1. gas-phase reaction GaEt3 → GaEt2 + Et: CCSD(T)//PBE0-D3(BJ) (remark: not checked against measurements) bond dissociation enthalpy, ΔH_298 298.2 kJ/mol
2. gas-phase reaction SiH3(OSiH3) → SiH3 + OSiH3: a collision-limit estimate on CCSD(T)//PBE0-D3(BJ) (remark: not checked against measurements) log10(k∞,max/s⁻¹) at 200 °C -41.1, log10(k∞,max/s⁻¹) at 300 °C -30.7, log10(k∞,max/s⁻¹) at 400 °C -23.4
3. alpha-Al2O3 (R-3c), interstitial H, charge +1: r2SCAN QTAIM charge of a single O atom 1.0 Å away from the defect centre -1.58 e, QTAIM charge of a single O atom 1.7 Å away from the defect centre -1.66 e, QTAIM charge of a single Al atom 2.0 Å away from the defect centre 2.50 e, QTAIM charge of a single Al atom 2.1 Å away from the defect centre 2.51 e, QTAIM charge of a single O atom 2.1 Å away from the defect centre -1.67 e, QTAIM charge of a single O atom 2.3 Å away from the defect centre -1.67 e
4. Si(111) with one H bonded to every outermost Si atom, etch step F2(g) → F (on its neighbour Si and a further Si) + F (on the site's own Si), with the surface's Si-Si parted (the first reaction of F2 near the Si-Si back bond of (*Si)3SiH), 1.15 nm² surface cell: rev-vdW-DF2//r²SCAN+rVV10 (remark: not checked against measurements) energy of reaction, separated reactants to product -4.98 eV
5. a free-standing (101) film of 8 cation layers cut from tetragonal (P42/nmc) ZrO2, indexed on a 3.6 × 3.6 × 5.2 Å cell, with 4 H2O taken up on each face per 45 Å² cell: r²SCAN+rVV10 (remark: not checked against measurements; sensitive to the arrangement of H) absolute electrostatic potential energy difference between the vacuum regions on either side of the slab 0.01 eV, ionization potential change ΔI compared with the bare slab (bulk valence band top to vacuum level, both faces averaged) -1.68 eV
6. amorphous SiO2 with 4.1 OH per nm², HfCl4 adsorbed on a full inhibitor layer of bis(dimethylamino)dimethylsilane (bound by SiMe2(NMe2)2 + H* → SiC4H12N* + C2H7N; 2.1 per nm²), 1.45 nm² cell: transition-state theory on ωB97M-V//r²SCAN+rVV10 (remark: not checked against measurements; one patch of a glass that a learned potential made; the slab has a lower form; with estimated vibrations) activation energy for molecular desorption from the Arrhenius equation at 250 °C 1.36 eV, log10 k_des (k_des in s⁻¹) for desorption of the intact molecule at 150 °C 1.8, log10 k_des (k_des in s⁻¹) for desorption of the intact molecule at 250 °C 4.9, log10 k_des (k_des in s⁻¹) for desorption of the intact molecule at 350 °C 7.0
7. reaction 3 Mo(CO)6(g) + 2 SiHCl3(g) → Mo3Si(s) + SiCl4(g) + 18 CO(g) + 2 HCl(g): r²SCAN+rVV10//rev-vdW-DF2 (remark: this method missed its lab check, putting depositions too far uphill) electronic reaction energy ΔEr 15.98 eV, reaction Gibbs energy at 200 °C with all gaseous species at partial pressures of 1 bar 4.19 eV, reaction Gibbs energy at 300 °C with all gaseous species at partial pressures of 1 bar 1.95 eV, reaction Gibbs energy at 400 °C with all gaseous species at partial pressures of 1 bar -0.26 eV
8. gaseous SiCl2(py)⁺, doublet, cation of: dichloro(pyridine)silicon: ωB97X-D3(BJ) Si Hirshfeld charge 0.41 e, Hirshfeld charge on each Cl atom -0.01 e, Hirshfeld charge on the pyridine ligand 0.60 e, Hirshfeld Nα − Nβ for the Si atom 0.68, Hirshfeld spin population ρ_spin of each Cl 0.11, Hirshfeld spin population on the pyridine ligand 0.09
9. hydroxylated rutile SnO2(110), with 4.7 terminal OH and 4.7 bridging OH per nm², after adsorbing 3.1 HCl per nm², 1.29 nm² cell: r²SCAN+rVV10 (remark: from a provisional projection; sensitive to the slab's thickness) ICOHP(Cl-Sn), mean for added Cl bonded to 1 Sn -4.80 eV, ⟨ICOBI⟩(Cl–Sn), added Cl, CN_Sn = 1 0.63
10. the reaction TiCp(NH)Cl* → TiCpNCl* + H* on N/Ti-terminated TiN(100): harmonic transition-state theory on r²SCAN+rVV10//rev-vdW-DF2 (remark: the same calculation in rev-vdW-DF2 missed its lab check on barriers) log10 of the forward rate constant in s⁻¹ at 200 °C -2.1, log10 of the forward rate constant in s⁻¹ at 300 °C 0.5, log10 of the forward rate constant in s⁻¹ at 400 °C 2.3, log10 of the reverse reaction rate per site in s⁻¹ at unit coverages and 300 °C 6.7
11. isolated slab with 6 metal-atom layers built from bulk P42/nmc Hf0.5Zr0.5O2 in the (110) orientation, 3.6 × 3.6 × 5.2 Å cell setting, Hf/Zr ordered in alternate layers, 1 excess O bound as peroxide per 26 Å² of each surface: r²SCAN+rVV10 (remark: not checked against measurements; it may have no barrier to the lower form; only metastable) relaxation of the metal-layer spacing d_1,2 compared with the bulk crystal (first layer on the side with the higher vacuum energy level) 1.4 %, relaxation of the metal-layer spacing d_2,3 compared with the bulk crystal (first layer on the side with the higher vacuum energy level) 1.3 %, relaxation of the metal-layer spacing d_3,4 compared with the bulk crystal (first layer on the side with the higher vacuum energy level) 0.3 %, relaxation of the metal-layer spacing d_4,5 compared with the bulk crystal (first layer on the side with the higher vacuum energy level) 1.5 %, relaxation of the metal-layer spacing d_5,6 compared with the bulk crystal (first layer on the side with the higher vacuum energy level) 1.4 %
12. amorphous oxide with a metal composition of In:Ga:Zn = 2:3:1, Ga atom (neighbours O at 1.95, 1.97, 1.97, 1.98, 2.02 and 2.07 Å; nearest metal Ga at 2.84 Å; 3.64 Å from the defect) at an O vacancy (charge +2; the missing O was bonded to 1 In and 2 Ga; nearest metals In at 2.1 Å, Ga at 2.3 Å, Ga at 2.5 Å, Ga at 2.6 Å and Ga at 3.5 Å): LAK ΔSCF on r²SCAN geometries (remark: not checked against measurements; a learned potential made the glass; without the cell's charged background, about 0.2 eV higher per unit of positive charge) Ga 2p chemical shift in binding energy, referenced to the average of all Ga sites in the defect-free film -0.36 eV
13. a-Si3N4 slab terminated by NH2 (4.3 nm⁻²) and NH (4.3 nm⁻²), reaction RuO4 → RuO4* (in which the surface's Si-N bond parts) at a full inhibitor layer of pivalic acid (bound by tBuCOOH + NH2* → C5H9O2* + NH3; 3.4 per nm²), 1.16 nm² slab cell, gas phase at 10 Pa: transition-state theory on rev-vdW-DF2//r²SCAN+rVV10 (remark: not checked against measurements; a structure isn't fully relaxed; from a constrained structure, not a true saddle; its edge-sharing tetrahedra may be unusually reactive; its electronic state is in doubt; one patch of a glass that a learned potential made; other bonds change too; the slab has a lower form; with estimated vibrations) lg(k/s⁻¹) for the reaction starting from the adsorbed state, 250 °C -28.9
14. aqueous conversion of [Cd(C3H2O4)(H2O)6] (distorted capped trigonal prismatic, singlet, ligand bound by 1 carboxyl O) to [Cd(C3H2O4)(H2O)3] (trigonal bipyramidal, singlet, ligand bound by 2 carboxyl O), balanced by liquid water; ligand, in any protonation state: malonate: PBE0-D3(BJ)/SMD//B3LYP-D4 with no outer waters (remark: not checked against measurements) ΔG°(25 °C) -20.6 kJ/mol
15. ε-TaN(10-11) surface reaction NH2(ad) + O(ad) → NH(ad) + OH(ad) (N termination): harmonic transition-state theory on optB88-vdW//rev-vdW-DF2 (remark: the same calculation in rev-vdW-DF2 missed its lab check on barriers; the barrier may be too low, as DFT didn't follow the whole path; a much lower path may exist) log10 k_fwd (s⁻¹ per site, unit coverages) at 200 °C -1.6, log10 k_fwd (s⁻¹ per site, unit coverages) at 300 °C 0.9, log10 k_fwd (s⁻¹ per site, unit coverages) at 400 °C 2.7, log10 of the reverse reaction rate per site in s⁻¹ at unit coverages and 300 °C 4.6
16. amorphous SiOCN containing 11 atomic percent hydrogen (modeled as Si40O40N18C10H14), reaction Si-C + H2 → Si-H + H-C of one molecule with one Si-C bond, at one 1.98 Å bond picked for a low transition state, with the attacked Si bonded to 2 O, 1 N and 1 C, and the leaving C to 2 H and 2 Si at angles of 97°, 109° and 140° to the bond: PBE0-D3(BJ) on r²SCAN+rVV10 geometries (remark: barely checked against measurements; the glass is a bond-switching model; other bonds change too; probably about 0.2 eV too low, to judge by coupled cluster on molecules) saddle-point energy (isolated molecule + pristine glass taken as zero) 1.62 eV, energy barrier relative to the most stable pre-reaction complex at the bond 1.78 eV